r²SCAN+U run on FeZr3F15 (R-3c) finished: local magnetic moment on Fe = 4.14 μ_B